With DFT (LDA), we obtain for SnZr3Si [Cmmm, #65] a theoretical band gap of 0.00 eV.